Calculated properties

a single iridium atom substituted into the ruthenium lattice 2.3 Å beneath the (10-11) face was studied in BEEF-vdW on rescaled rev-vdW-DF2 geometries (remark: the same calculation in rev-vdW-DF2 missed its lab check on pure metals), where its Ir-for-Ru substitution energy vs. solid iridium and ruthenium equals -0.09 eV and its energy of segregation from the corresponding site 4.4 Å deep to this site (negative if favorable) equals 0.13 eV. a single Ir-for-Ti substitution 1.3 Å under the Al-terminated (110) face of γ-phase TiAl (indices of the four-atom cell) was studied in BEEF-vdW on rescaled rev-vdW-DF2 geometries (remark: the same calculation in rev-vdW-DF2 missed its lab check on pure metals), where its Ir-for-Ti substitution energy vs. solid iridium and titanium equals -1.01 eV and its energy of segregation from the corresponding site 4.2 Å deep to this site (negative if favorable) equals -0.53 eV. Within BEEF-vdW on rescaled rev-vdW-DF2 geometries, Ir substituting for one Ta atom at a depth of 1.3 Å in Al-terminated Al3Ta(110) (remark: the same calculation in rev-vdW-DF2 missed its lab check on pure metals) is found to have an Ir-for-Ta substitution energy vs. solid iridium and tantalum of -0.06 eV and an energy of segregation from the corresponding site 4.0 Å deep to this site (negative if favorable) of 0.09 eV. Within r2SCAN+rVV10 on rescaled rev-vdW-DF2 geometries, C49-TiSi2(021), Si-terminated, with one Si at 0.3 Å depth replaced by Hf (axes a < c < b) (remark: the same calculation in rev-vdW-DF2 missed its lab check on pure metals; the real surface would probably be partly covered by its own adatoms) is found to have a Hf-for-Si substitution energy vs. solid hafnium and silicon of 0.81 eV and an energy of segregation from the corresponding site 5.1 Å deep to this site (negative if favorable) of -1.17 eV. Within r²SCAN, V-for-Ta substitution in amorphous Ta4N (mean over sites) (remark: not checked against measurements; a learned potential made the glass) is found to have a ΔE_sub, reference: bulk V, bulk Ta of -0.20 eV. Within rev-vdW-DF2, Rh in place of one Ti atom 0.8 Å below the Si/Ti-terminated TiSi(210) surface (axes b < c < a) (remark: this method missed its lab check on pure metals) is found to have a Rh-for-Ti substitution energy vs. solid rhodium and titanium of 0.48 eV and an energy of segregation from the corresponding site 5.1 Å deep to this site (negative if favorable) of -0.74 eV. Within r²SCAN, substitutional tantalum on an niobium site in a-Ni60Nb40 (mean over sites) (remark: not checked against measurements; a learned potential made the glass; only 2 sites gave a value) is found to have a ΔE_sub, reference: bulk Ta, bulk Nb of -0.07 eV. substitutional Nb at a lattice site 2.2 Å below the stepped Rh(211) surface was studied in RPBE on rescaled rev-vdW-DF2 geometries (remark: the same calculation in rev-vdW-DF2 missed its lab check on pure metals), where its Nb-for-Rh substitution energy vs. solid niobium and rhodium equals -2.12 eV and its energy of segregation from the corresponding site 4.5 Å deep to this site (negative if favorable) equals -0.47 eV. the Si-terminated ZrSi2(021) slab with one As atom substituted for Si in its uppermost atomic plane (axes c < a < b) was studied in BEEF-vdW on rescaled rev-vdW-DF2 geometries (remark: the same calculation in rev-vdW-DF2 missed its lab check on pure metals), where its substitution energy E_sub with AsH3 gas minus 3/2 H2 as the As reservoir and solid Si as the Si reservoir equals -1.85 eV and its energy of segregation from the corresponding site 5.6 Å deep to this site (negative if favorable) equals -1.32 eV. Within r2SCAN+rVV10 on rescaled rev-vdW-DF2 geometries, Sn-substituted tetragonal MoSi2(110) (one Mo site, 4.6 Å below the Mo/Si-terminated surface) (remark: the same calculation in rev-vdW-DF2 missed its lab check on pure metals) is found to have an energy change on replacing one molybdenum atom with tin (source: solid α-tin, sink: solid molybdenum) of 6.08 eV. Within RPBE on rescaled rev-vdW-DF2 geometries, Sc in place of one W atom 4.4 Å below the W(110) surface (remark: the same calculation in rev-vdW-DF2 missed its lab check on pure metals) is found to have a Sc-for-W substitution energy vs. solid scandium and tungsten of 0.18 eV. Within r²SCAN, substitutional palladium on an tungsten site in a-WSi2 (mean over sites) (remark: not checked against measurements; a learned potential made the glass) is found to have a ΔE_sub, reference: bulk Pd, bulk W of 0.01 eV. Within rev-vdW-DF2, palladium incorporated at one Si lattice site 3.2 Å beneath the Mo3Si(110) surface (Si-terminated) (remark: this method missed its lab check on pure metals) is found to have a Pd-for-Si substitution energy vs. solid palladium and silicon of 1.29 eV. Within PBEsol on r2SCAN geometries, substitutional bismuth on an nickel site in a-Ni55W45 (mean over sites) (remark: not checked against measurements; a learned potential made the glass) is found to have a ΔE_sub, reference: bulk Bi, bulk Ni of 2.52 eV. the Ti5Si3(0001) slab with one Mo atom substituted at the Ti site 0.2 Å below its Si/Ti-terminated surface was studied in RPBE on rescaled rev-vdW-DF2 geometries (remark: the same calculation in rev-vdW-DF2 missed its lab check on pure metals), where its Mo-for-Ti substitution energy vs. solid molybdenum and titanium equals 0.58 eV and its energy of segregation from the corresponding site 5.1 Å deep to this site (negative if favorable) equals -0.15 eV. Within BEEF-vdW on rescaled rev-vdW-DF2 geometries, Zr in place of one Al atom in the top plane of the Al-terminated Al3Ti(110) surface (remark: the same calculation in rev-vdW-DF2 missed its lab check on pure metals) is found to have a Zr-for-Al substitution energy vs. solid zirconium and aluminum of 1.02 eV and an energy of segregation from the corresponding site 5.4 Å deep to this site (negative if favorable) of -0.23 eV. substitutional bismuth on an tantalum site in a-Ta50Si20N30 (mean over sites) was studied in r²SCAN (remark: not checked against measurements; a learned potential made the glass), where its ΔE_sub, reference: bulk Bi, bulk Ta equals 3.86 eV. Within BEEF-vdW on rescaled rev-vdW-DF2 geometries, one niobium atom incorporated on the cobalt sublattice of CoSi2 at 3.8 Å below the Co/Si-terminated (110) face (remark: the same calculation in rev-vdW-DF2 missed its lab check on pure metals; metastable, as the impurity lies lower away from the site) is found to have a substitution energy of Nb for Co relative to solid Nb and ferromagnetic bulk Co of 2.02 eV. V-for-Cu substitution in amorphous Cu50Zr50 (mean over sites) was studied in r²SCAN (remark: not checked against measurements; a learned potential made the glass), where its ΔE_sub, reference: bulk V, bulk Cu equals 0.83 eV. the NiSi(010) slab with one S atom substituted at the Si site 1.6 Å below its Ni/Si-terminated surface (axes b < a < c) was studied in rev-vdW-DF2 (remark: this method missed its lab check on pure metals; metastable, as the impurity lies lower away from the site), where its E_sub (S from H2S(g) − H2(g), Si to Si(s)) equals 0.63 eV and its energy of segregation from the corresponding site 5.0 Å deep to this site (negative if favorable) equals -0.18 eV. substitutional bismuth on an tantalum site in a-Ir45Ta55 (mean over sites) was studied in RPBE on r2SCAN geometries (remark: not checked against measurements; a learned potential made the glass; only 2 sites gave a value), where its ΔE_sub, reference: bulk Bi, bulk Ta equals 2.64 eV. Co substituted for a single top-layer N atom at the (100) face of TiN (Co relaxes off the site) was studied in r2SCAN+rVV10 on rescaled rev-vdW-DF2 geometries (remark: the same calculation in rev-vdW-DF2 missed its lab check on pure metals; a lower state may have been missed), where its substitution energy (Co taken from ferromagnetic solid Co, N returned to gaseous NH3 minus 3/2 H2) equals 3.67 eV. La on W's site in amorphous W64B20N16 (mean over sites) was studied in PBEsol on r2SCAN geometries (remark: not checked against measurements; a learned potential made the glass), where its ΔE_sub, reference: bulk La, bulk W equals 1.66 eV. substitutional magnesium on an ruthenium site in a-Ru46W28N26 (mean over sites) was studied in PBEsol on r2SCAN geometries (remark: not checked against measurements; a learned potential made the glass; the glass settled further at some sites; only 2 sites gave a value), where its ΔE_sub, reference: bulk Mg, bulk Ru equals -0.07 eV. Ta in place of one Ni atom in the top plane of the ferromagnetic Ni(111) surface was studied in rev-vdW-DF2 (remark: this method missed its lab check on pure metals), where its substitution energy of Ta for Ni relative to solid Ta and ferromagnetic bulk Ni equals -0.75 eV and its energy of segregation from the corresponding site 4.0 Å deep to this site (negative if favorable) equals 0.22 eV. Within rev-vdW-DF2, a single sulfur atom substituted into the titanium lattice 2.2 Å beneath the (0001) face (remark: this method missed its lab check on pure metals; magnetic, but relaxed without spin; a whole plane shifted sideways, so it may depend on the slab's size) is found to have an E_sub (S from H2S(g) − H2(g), Ti to Ti(s)) of -1.89 eV and an energy of segregation from the corresponding site 4.5 Å deep to this site (negative if favorable) of -0.30 eV. Within PBEsol on r2SCAN geometries, substitutional zirconium on an tantalum site in a-Ru37Ta37N26 (mean over sites) (remark: not checked against measurements; a learned potential made the glass; only 2 sites gave a value) is found to have a ΔE_sub, reference: bulk Zr, bulk Ta of -0.68 eV. Within RPBE on rescaled rev-vdW-DF2 geometries, Nb_Pd in the outermost atomic layer of Pd(111) (remark: the same calculation in rev-vdW-DF2 missed its lab check on pure metals) is found to have a Nb-for-Pd substitution energy vs. solid niobium and palladium of -1.92 eV and an energy of segregation from the corresponding site 4.5 Å deep to this site (negative if favorable) of 0.83 eV. Pd in place of one Ni atom 3.8 Å below the Ni-terminated δ-Ni2Si(100) surface (axes b < a < c) was studied in r2SCAN+rVV10 on rescaled rev-vdW-DF2 geometries (remark: the same calculation in rev-vdW-DF2 missed its lab check on pure metals; the clean slab may be magnetic), where its substitution energy of Pd for Ni relative to solid Pd and ferromagnetic bulk Ni equals 0.30 eV. Within r²SCAN, substitutional bismuth on an titanium site in a-Ti42Si8N50 (mean over sites) (remark: not checked against measurements; a learned potential made the glass) is found to have a ΔE_sub, reference: bulk Bi, bulk Ti of 5.20 eV. Within BEEF-vdW on rescaled rev-vdW-DF2 geometries, Ag in place of one Ru atom 2.1 Å below the Al/Ru-terminated RuAl(110) surface (remark: the same calculation in rev-vdW-DF2 missed its lab check on pure metals) is found to have an Ag-for-Ru substitution energy vs. solid silver and ruthenium of 0.76 eV and an energy of segregation from the corresponding site 4.2 Å deep to this site (negative if favorable) of -0.09 eV. Within RPBE on rescaled rev-vdW-DF2 geometries, one scandium atom incorporated substitutionally on the tantalum sublattice 3.3 Å beneath the epsilon-TaN(10-11) surface terminated by nitrogen (remark: the same calculation in rev-vdW-DF2 missed its lab check on pure metals) is found to have a Sc-for-Ta substitution energy vs. solid scandium and tantalum of -0.37 eV.